DFT results

crystal & space group & theory & enthalpy of formation [eV per atom] \\
\hline
MgNiTe4 & P21/c & PET-OMat-S (machine-learned potential) & -0.32 \\